DFT results

ωB97M-V/C-PCM//B3LYP-D4 predicts that the aqueous cleavage of the Si-N bond of Si(OH)F2-NHSiH3 (a cluster model of silicon nitride) by F⁻ with NH4⁺ (3 further explicit waters, etchant at 1 mol/L, its parts already together, associative path) (remark: this method missed its lab check) has a free energy of the Si–N bond-breaking transition state TS4 relative to the isolated reactants at 25 °C of 18.5 kJ/mol and a relative free energy of the product complex (PC) at 25 °C, with the sum of the isolated reactants set to zero of -36.2 kJ/mol. r²SCAN-D4/SMD//B3LYP-D4 predicts that the SiF3-SiH3 + HO2⁻ reaction in water (Si–Si bond oxidation, silicon cluster model) (3 further explicit waters, etchant at 1 mol/L, multistep oxidation) (remark: this method missed its lab check) has a Gibbs energy of the fourth transition state relative to the separated reactants (Si-O forms, Si-Si breaks, O-O breaks and H transfer, 25 °C) of -56.1 kJ/mol. r²SCAN-D4/SMD//B3LYP-D4 gives the aqueous oxidation of the In-P bond of In(OH)2(H2O)-PH2 (a cluster model of InP) by H2O2 (1 further explicit water, etchant at 1 mol/L, multistep oxidation) (remark: this method missed its lab check; includes the metal's uptake of water; the metal may hold too few waters) a free energy of the In–P bond-breaking transition state TS4 relative to the isolated reactants at 25 °C of -278.6 kJ/mol and a relative free energy of the product complex (PC) at 25 °C, with the sum of the isolated reactants set to zero of -306.3 kJ/mol.